DFT results

When rhombohedral Sr₄Pt₂Au in R-3m, #166 is calculated with PET-OMat-S (machine-learned potential), the bulk modulus is 38 GPa. We ran r2SCAN meta-GGA on the rhombohedral VMoMnFeAl(11-20) surface in R3m, #160 (8.1 Å thick layer) and found that its surface energy is 2.9 J/m2. When In substituting for Pb (site 3 of 3) in Pb3CdS2Te2 in Pm (16.7% In) is calculated with HSE06 hybrid DFT, the computed gap between filled and empty levels is 0.000 eV. When a neutral Ga-site vacancy (6-fold site) in rhombohedral ordered In₁.₅Ga₁.₅Se₄ in R-3m, #166 (28-atom supercell, referenced to the pure elements) is calculated with MS-B86bl (remark: doubtful: it includes the strain energy of another functional's geometry), the defect formation energy is -0.5 eV. We ran DFT (PBEsol) on monoclinic InSb₃Se₆ in P2₁/m, #11 and found that its lattice constant a is 9.392 Å, its lattice constant b is 3.985 Å, its lattice constant c is 14.37 Å, its density is 5.902 g/cm³, its mean distance to the nearest neighbour is 2.700 Å and its β of the conventional cell is 93.35 °. When hexagonal Hf₃ZrIn₃ in P6₃/m, #176 is calculated with HSE06 hybrid DFT, the density of states within about 0.4 eV of the Fermi level is 0.473 states/eV per atom. When the tetragonal Sc₂MoSi₂(100) surface in P4/mbm, #127 (6.7 Å thick layer) is calculated with r2SCAN+SOC (remark: doubtful: it includes the strain energy of another functional's geometry), the surface energy is 2.3 J/m2. We ran r2SCAN meta-GGA on the trigonal Pb₂SnSTe₂(11-20) surface in P3m1, #156 (11.0 Å thick layer) and found that its electron affinity is 3.8 eV. When a Cl substitutional on Se (site 2 of 5) in trigonal Cd₄Zn₄S₃Se₅ in P3m1, #156 (1 in every 15 substituted) is calculated with HSE06 hybrid DFT, the computed widest gap near the Fermi level is 1.254 eV and the computed gap between filled and empty levels is 0.000 eV. We ran DFT (PBEsol) on trigonal Cs₂FeF₆ in P-3m1, #164 and found that its density of states within about 0.2 eV of the Fermi level is 0.612 states/eV per atom, its spin polarisation near the Fermi level is 95.80 % and its largest spin moment on one atom is 3.166 μB. When Li substituting for Ga (site 2 of 3) in Ba2Pt3PdGa4 in C222 (1 in 12) is calculated with r2SCAN meta-GGA, the substitution energy is 0.3 eV. We ran MACE-MPA-0 (machine-learned potential) on Hf substituting for Cu in Cu2Al3 in P-3m1 (1 in 12) and found that its substitution energy is 1.6 eV. We ran HISS on the (010) surface of Ni2Cu13 in P-1 (10.7 Å film) and found that its density of states within about 0.2 eV of the Fermi level is 0.243 states/eV per atom. We ran HSE06 hybrid DFT on a neutral N vacancy (next to 3 Al and 1 Sc) in ScAlN2 in R3m (32-atom cell) (remark: doubtful) and found that its net spin moment of the cell is 0.500 μB and its largest spin moment on one atom is 0.065 μB. When a neutral Hf-site vacancy (site 3 of 3) in orthorhombic Hf₅In₃ in Cmmm, #65 (supercell size: 32 atoms) is calculated with DFT (PBEsol), the density of states within about 0.4 eV of the Fermi level is 0.849 states/eV per atom. We ran DFT (PBEsol) on the cubic ordered Rb₀.₅K₀.₅Cl(110) surface in Fm-3m, #225 (10.8 Å thick layer) and found that its ionization energy is 5.5 eV. When a neutral In-site vacancy in trigonal Sc₃In₂AlN₆ in P-3m1, #164 (36-atom supercell, referenced to the pure elements) is calculated with SevenNet-0 (machine-learned potential), the defect formation energy is 1.6 eV. We ran rev-vdW-DF2 on monoclinic HfTiSnSe₂S₄ in Cm, #8 and found that its energy of formation is -1.1 eV/atom. We ran DFT (PBEsol) on a neutral Se-site vacancy (next to 2 Cu) in a sheet of Cu₂Sb₂Se₅ (supercell size: 36 atoms) and found that its density of states within about 0.4 eV of the Fermi level is 0.445 states/eV per atom. We ran optPBE-vdW on a freestanding sheet of monoclinic 1T'-WTe₂ (layer count 3) and found that its density of states within about 0.2 eV of the Fermi level is 0.186 states/eV per atom. We ran HSE06 hybrid DFT on the tetragonal Nb₈Ir(100) surface in I4/mmm, #139 (14.5 Å thick layer) and found that its density of states within about 0.2 eV of the Fermi level is 0.759 states/eV per atom. We ran r2SCAN meta-GGA on neutral Ag on the Cu site in trigonal Ag₈CuIn₃ in P3m1, #156 (supercell size: 48 atoms) (remark: doubtful: the cells may differ in a second way, such as a distortion that only some of them made, so their differences needn't come from the stated change) and found that its density of states within about 0.4 eV of the Fermi level is 0.259 states/eV per atom. When a Pd substitutional on Al in ZnAl₂O₄ spinel in Fd-3m, #227 (1 in every 8 substituted) is calculated with HSE06 hybrid DFT, the substitution energy is 7.6 eV. When monoclinic CsTaAsPO₈ in Cm, #8 is calculated with DFT-LDA (remark: doubtful), the mean electron mass is 1.23 m_e. We ran DFT (PBEsol) on a neutral Ge interstitial in La3Pt4Ge4 in Immm (33-atom cell, from the pure elements) and found that its defect formation energy is 1.4 eV. When a (0001) film of CoNi3Cu2 (about 12 Å thick, with Pd for the outermost Ni) is calculated with HSE06 hybrid DFT, the computed band gap is 0.0 eV. When tetragonal CaCu₂Zn₂ in I4/mmm, #139 is calculated with SevenNet-0 (machine-learned potential) (remark: without LO-TO splitting), the top optical phonon is 198 cm-1. We ran r2SCAN meta-GGA on orthorhombic ScAl₄As₃Se₃ in Pmm2, #25 and found that its bulk modulus is 47 GPa. We ran sX-LDA on the orthorhombic SrMgH₄(010) surface in Cmc2₁, #36 (6.6 Å thick layer) and found that its ionization energy is 5.8 eV. When the (11-20) surface of KBr3 in R-3m (10.6 Å film) is calculated with LAK, the computed band gap is 2.5 eV. We ran HSE06 hybrid DFT on Zr10Mo10B2C13 in P-1 (close pair) (remark: doubtful: it includes the strain energy of another functional's geometry) and found that its interaction energy of the pair (negative for attraction) is -0.032 eV. When the (110) surface of Co4Ni3 in Immm (10.0 Å film) is calculated with r2SCAN meta-GGA, the density of states within about 0.2 eV of the Fermi level is 0.844 states/eV per atom, the spin polarisation near the Fermi level is -68.06 % and the largest spin moment on one atom is 2.038 μB.